Simulation summary

DFT-LDA gives cubic HgCd₃S₄ (space group P4̄3m, #215) a ΔH_mix relative to HgS (F4̄3m) and CdS (F4̄3m) of 2.532 meV per atom.